WTa2Si2C5 [R3m] / PET-OMAD-S (machine-learned potential) / cell volume per atom 12.3 Å^3/atom
Cu2HgHfS3Se [Cm] / PET-OMAD-S (machine-learned potential) / cell volume per atom 21.2 Å^3/atom